Simulation summary

Within PBEsol+DMFT, ZrCrNi4 intermetallic (F-43m) (remark: not the ground state) is found to have a largest lasting moment of a d shell in the paramagnet of 4.083 μB and a largest instantaneous moment of a d shell of 4.208 μB.
The (001) surface of CoS2Cl2 (C2/m) (13.9 Å slab) was studied in PBEsol+DMFT, where its largest lasting moment of a d shell in the paramagnet equals 0.218 μB, its largest instantaneous moment of a d shell equals 1.326 μB and its mass enhancement of the quasiparticles equals 1.251.
full-Heusler Co2FeSi was studied in PBEsol+DMFT, where its largest lasting moment of a d shell in the paramagnet equals 2.515 μB and its largest instantaneous moment of a d shell equals 2.722 μB.
Sb substituting for Al in B2 RhAl (Pm-3m) (1 in 16) was studied in PBEsol+DMFT, where its largest lasting moment of a d shell in the paramagnet equals 0.080 μB and its largest instantaneous moment of a d shell equals 1.122 μB.
Sb substituting for P in Fe2P2O7 (C2/m) (1 in 6) was studied in PBEsol+DMFT, where its largest lasting moment of a d shell in the paramagnet equals 3.873 μB and its largest instantaneous moment of a d shell equals 3.890 μB.
the rubidium manganese sulfide Rb2Mn3S4 (C2/m) was studied in PBEsol+DMFT (remark: not the ground state), where its largest lasting moment of a d shell in the paramagnet equals 4.729 μB and its largest instantaneous moment of a d shell equals 4.757 μB.
Within PBEsol+DMFT, the O_N defect (site 3 of 8) in ordered Ta0.5Nb0.5N (P3m1) (x_O = 12.5%) is found to have a largest lasting moment of a d shell in the paramagnet of 0.078 μB and a largest instantaneous moment of a d shell of 1.573 μB.
Hf3NbCo2 intermetallic (P4/mmm) was studied in PBEsol+DMFT, where its largest lasting moment of a d shell in the paramagnet equals 0.266 μB, its largest instantaneous moment of a d shell equals 1.756 μB and its mass enhancement of the quasiparticles equals 1.258.
Within PBEsol+DMFT, As substituting for Co in MnCo2Ge (Fm-3m) (25% As) is found to have a largest lasting moment of a d shell in the paramagnet of 3.262 μB and a largest instantaneous moment of a d shell of 3.477 μB.
Within PBEsol+DMFT, the Sn_Sc defect in scandium molybdenum oxide Sc6MoO12 (R-3) (site fraction 1/18) is found to have a largest lasting moment of a d shell in the paramagnet of 0.877 μB and a largest instantaneous moment of a d shell of 1.643 μB.
Within PBEsol+DMFT, the Ga_Mo^{0} defect in molybdenum gallium oxide MoGaO4 (I41md) (36-atom supercell) is found to have a largest lasting moment of a d shell in the paramagnet of 0.881 μB and a largest instantaneous moment of a d shell of 1.668 μB.
CoPd5 (R32) was studied in PBEsol+DMFT, where its largest lasting moment of a d shell in the paramagnet equals 1.926 μB and its largest instantaneous moment of a d shell equals 2.049 μB.
The Cd_In defect in barium ruthenium indium oxide Ba2RuInO6 (Fm-3m) (site fraction 1/4) was studied in PBEsol+DMFT (remark: not the ground state), where its largest lasting moment of a d shell in the paramagnet equals 2.332 μB and its largest instantaneous moment of a d shell equals 2.664 μB.
ZrFe2Al intermetallic (Immm) was studied in PBEsol+DMFT, where its largest lasting moment of a d shell in the paramagnet equals 0.473 μB, its largest instantaneous moment of a d shell equals 1.744 μB and its mass enhancement of the quasiparticles equals 1.581.
Within PBEsol+DMFT, the (110) surface of Mn2NiAl3 intermetallic (P4/mmm) (5.9 Å slab) is found to have a largest lasting moment of a d shell in the paramagnet of 3.367 μB and a largest instantaneous moment of a d shell of 3.533 μB.
the titanium niobium vanadium oxide Ti2NbVO8 (Imm2) was studied in PBEsol+DMFT, where its largest lasting moment of a d shell in the paramagnet equals 1.921 μB and its largest instantaneous moment of a d shell equals 2.161 μB.
The Va_Pt^{0} defect (next to 3 Se and 3 Te) in TiPt2Se3Te3 (P3m1) (36-atom supercell) was studied in PBEsol+DMFT, where its largest lasting moment of a d shell in the paramagnet equals 0.354 μB and its largest instantaneous moment of a d shell equals 1.484 μB.
The Si_Ga defect in Heusler Co2MnGa (site fraction 1/8) was studied in PBEsol+DMFT, where its largest lasting moment of a d shell in the paramagnet equals 3.355 μB and its largest instantaneous moment of a d shell equals 3.551 μB.
Within PBEsol+DMFT, the Al_Mn defect in L12 MnPt3 (site fraction 1/8) is found to have a largest lasting moment of a d shell in the paramagnet of 3.954 μB and a largest instantaneous moment of a d shell of 4.061 μB.
The Pt_Ni defect in Hf2NiAsP (P63/mmc) (site fraction 1/6) was studied in PBEsol+DMFT, where its largest lasting moment of a d shell in the paramagnet equals 0.031 μB and its largest instantaneous moment of a d shell equals 0.965 μB.
A vanadium-on-Pd substitution in δ-Pd2Al3 (site fraction 1/18) was studied in PBEsol+DMFT, where its largest lasting moment of a d shell in the paramagnet equals 2.838 μB and its largest instantaneous moment of a d shell equals 3.193 μB.
The Zn_V defect in magnesium vanadium oxide MgVO3 (Cmcm) (x_Zn = 8.33%) was studied in PBEsol+DMFT, where its largest lasting moment of a d shell in the paramagnet equals 1.016 μB and its largest instantaneous moment of a d shell equals 1.608 μB.
Within PBEsol+DMFT, VS (P-6m2) is found to have a largest lasting moment of a d shell in the paramagnet of 0.293 μB and a largest instantaneous moment of a d shell of 1.902 μB.
CrPt6In intermetallic (P4/mmm) was studied in PBEsol+DMFT, where its largest lasting moment of a d shell in the paramagnet equals 3.257 μB and its largest instantaneous moment of a d shell equals 3.565 μB.